| Crystal | Space group | System | Theory | Remark | Result | experimental value |
|---|---|---|---|---|---|---|
| Br2GeP2Zn2 | C2 | - | GGA-PBE | doubtful | directionally averaged hole effective mass (harmonic mean) 0.725 m_e | - |
| GaN7Sc3Y3 | R3m | - | GGA-PBEsol | doubtful: the gap is so narrow that the bands may be inverted | conduction-band effective mass 0.26 m_e | - |
| SeTeW | - | ultrathin sheet, +1.2% biaxial strain in its plane | GGA-PBE | - | electron affinity χ 3.64 eV | - |
| C4NbTa2Ti | P2/m | -1.6% uniaxial strain along [010] | GGA-PBE | - | unit cell dimension a 5.462 angstrom; unit cell dimension b 3.095 angstrom; unit cell dimension c 5.468 angstrom; D_calc 10.48 g/cm^3; mean distance to the closest neighbouring atom 2.207 angstrom; shortest C–X distance (X in the first shell) 2.198 angstrom | - |
| LuSiTi | P4/nmm | - | GGA-PBEsol | - | density of states N(E) averaged over approximately EF ± 0.2 eV 0.888 states/eV per atom | - |
| WMo2Si6 | C222 | -4.5% biaxial strain in the (001) plane, other dimensions held | GGA-PBEsol | - | E_strained − E_unstrained 104.3 meV per atom; average in-plane stress (σxx + σyy)/2 (tensile > 0) -31.66 GPa | - |
| Pb2HfZrO6 | P4/mmm | at 12 GPa | DFT-LDA | - | ΔV/V0 -5.501 % | - |
| F3Li2Na | I4/mmm | - | HSE06@PBE | - | calculated electronic band gap 9.49 eV | - |
| SiSn | Pmma | +0.75% biaxial strain in the (001) plane | PET-MAD-S 1.6 (machine-learned potential) | - | atomic volume 27.2 A^3/atom | - |
| TiRuCN | Cm | - | GGA-PBEsol | - | calculated electronic band gap 0.00 eV | - |
| tin(II) selenide (SnSe) | - | ultrathin sheet, -2% biaxial strain in its plane | GGA-PBEsol | doubtful: the k-points may have missed a band edge, or a crossing of bands | calculated electronic band gap 0.63 eV | - |
| barium monoxide (BaO) | P4/nmm | - | HSE | - | calculated direct band gap 4.923 eV | BaO (NaCl type, Fm-3m): smallest direct gap = 3.98 eV (single crystal, 2 K, direct gap at X point) |
| rhombohedral elemental antimony | R-3m | +2% biaxial strain in the (0001) plane, other dimensions held | r²SCAN | doubtful | density of states N(E) averaged over approximately EF ± 0.2 eV 0.049 states/eV per atom | - |
| HfO6Sr2Zr | I4/m | - | SevenNet-0 (machine-learned potential) | - | heat of formation -3.35 eV per atom | - |
| GeNi2Ru2V9 | I4/mcm | - | GGA-PBE | - | total magnetic moment per atom 0.00 Bohr magnetons per atom | - |
| AlO6Sc2Y | P-6m2 | - | r2SCAN0 | - | calculated direct band gap 6.202 eV | - |